SiH3(NiPr2)/Ti(0001), clean surface, not dissociated, surface concentration 0.84E14 cm-2 by r2SCAN+rVV10 (remark: the slab's magnetism is unchecked; the slab's magnetism is probably much exaggerated; at best metastable, as a reacted form is lower in r2SCAN+rVV10) => Φ(with adsorbate) − Φ(without adsorbate) -0.11 eV, adsorbate spin magnetic moment from Hirshfeld partitioning (absolute value) 0.47 μ_B
atomic O adsorbed on Rh(211) precovered with 16.9 O per nm², 1.07 nm² cell by rev-vdW-DF2 (remark: the surface itself rearranges; an adsorbed state may be short-lived; the layer has a lower arrangement that the search missed; may include a further rebuilding of the surface; the layer is metastable) => change in surface work function after adsorption -0.38 eV